With GGA-PBE, we obtain for orthorhombic TiHf2S6 (space group Immm, No. 71) a density of states within about 0.2 eV of the Fermi energy of 0.447 states/eV per atom, an electron spin polarization in an energy window around E_F of 57.57 % and a highest spin magnetic moment among all atomic sites of 0.280 Bohr magnetons. With GGA-PBE, we obtain for rhombohedral AuPt (space group R-3m, No. 166) ((0001)-plane biaxial strain: -1.6%) a calculated band gap E_g of 0.0 eV. Experiment gives unstrained Au0.5Pt0.5 (alloy) a band gap of 0 eV (metallic, no gap). Calculations on Ge4SSe2Te (space group Pm) (Pm order with 22% unlike pairs) with rVV10 yield an E − E(Pm order, 44% unlike pairs) of -1.340 meV per atom. Calculations on orthorhombic RhRu11 (space group Amm2, No. 38) (biaxially strained by +2.4% in the (010) plane, cell otherwise fixed) with GFN1-xTB (tight binding) yield a strain energy of 24.25 meV per atom and a direction-averaged in-plane stress σ_ip (positive for tension) of 10.49 GPa. Calculations on trigonal Co7Ir3 (space group P3m1, No. 156) (pressurized to 10 GPa) with r²SCAN yield an a-axis lattice constant of 2.594 Å, a unit-cell parameter c of 20.10 Å, a volumetric mass density of 14.02 g/cc, an average nearest-neighbour interatomic distance of 2.461 Å, a shortest bond length from Co to its first coordination sphere of 2.392 Å and a distance from cobalt to the furthest atom in its first coordination sphere of 2.594 Å. Calculations on rhombohedral W2Ta5C7 (space group R-3m, No. 166) ((0001)-plane biaxial strain: +1.5%) with r²SCAN yield a density of states within about 0.4 eV of the Fermi energy of 0.352 states/eV per atom, a strain energy of 9.458 meV per atom and a direction-averaged in-plane stress σ_ip (positive for tension) of 9.052 GPa. With GLLB-SC, we obtain for orthorhombic SiO2 (space group C2221, No. 20) ((100)-plane biaxial strain: -4.5%) an electron effective mass of 0.57 m0. Experimentally, SiO2 (amorphous) has an electron mass of 0.5 m_e (film, tunnelling effective mass, thermally grown thin oxide, Fowler-Nordheim tunnelling). Calculations on a two-dimensional (2D) nanosheet of NbTaSe2S2I4 (uniaxial strain of +1.5% in the sheet plane, transverse to the shortest primitive vector) with GGA-PBEsol yield a strain energy of 1.005 meV per atom and a 2D uniaxial stress σ (positive in tension) of 0.597 N/m. With DFT-LDA, we obtain for hcp Ag (remark: doubtful) a Fermi velocity averaged over the Fermi surface of 13.52 10⁵ m/s. Calculations on tetragonal Cu2Sc (space group I4/mmm, No. 139) with r²SCAN yield a density of states within about 0.2 eV of the Fermi energy of 0.362 states/eV per atom and a Fermi velocity averaged over the Fermi surface of 5.401 10⁵ m/s. Calculations on monoclinic ordered TiSi0.5Ge0.5 (space group P2/m, No. 10) ((001)-plane biaxial strain: +1.5%) with GGA-PBEsol yield a distance from silicon to the furthest atom in its first coordination sphere of 2.905 Å and an ε_⊥ (normal to the (001) plane) of -1.067 %. With PBE+D3, we obtain for trigonal ordered GaP0.5As0.5 (space group P3m1, No. 156) a cell volume per atom of 22 Å^3/atom.